First-principles data

According to r²SCAN, ordered Cd0.125Zn0.875Se (#216) has a computed Kane energy at the minimum direct band gap of 11.51 eV. At the r2SCAN+U level, Ni2O4Si spinel shows a computed Kane energy at the minimum direct band gap of 0.00 eV, a computed offset of the absorption edge above E_g of 0.39 eV, a Δn(589 nm) of 0.007 and a 589 nm refractive index of 2.02. As measured, Ni2O4Si (orthorhombic, Pnma) has a refractive index of 1.987 (at 589 nm, middle principal value). According to r²SCAN, monoclinic AlNbO4 (#12) (gap: HSE06, wavelength: 589, thickness: 500) has a computed Kane energy at the minimum direct band gap of 0.41 eV. At the r²SCAN level, Ba3Ge6N4O9 (#143) (gap: HSE06, wavelength: 589, thickness: 500) shows a computed Kane energy at the minimum direct band gap of 0.17 eV. At the r²SCAN level, magnesium gallium tin arsenide (MgGa2SnAs4) (#121) (gap: HSE06, wavelength: 589, thickness: 500) shows a computed Kane energy at the minimum direct band gap of 8.09 eV. According to r²SCAN, SeSi (#62) has a computed Kane energy at the minimum direct band gap of 0.22 eV. According to r²SCAN, calcite-type AlBO3 has a computed Kane energy at the minimum direct band gap of 0.21 eV. According to r²SCAN, rubidium magnesium hydride (Rb3MgH5) (#140) has a computed Kane energy at the minimum direct band gap of 0.00 eV. According to r2SCAN+rVV10, CuS3Sb (#14) has a computed Kane energy at the minimum direct band gap of 0.31 eV. At the r²SCAN level, MgZn7O8 (P3m1) (gap: HSE06, wavelength: 532, thickness: 500) shows a computed Kane energy at the minimum direct band gap of 3.21 eV. At the r2SCAN+rVV10 level, AgAs2In3S2 (#115) (gap: HSE06, wavelength: 589, thickness: 500) shows a computed Kane energy at the minimum direct band gap of 4.38 eV. At the r²SCAN level, Li2SrGeTe4 (I-42m) (gap: HSE06, wavelength: 589, thickness: 500) shows a computed Kane energy at the minimum direct band gap of 0.00 eV.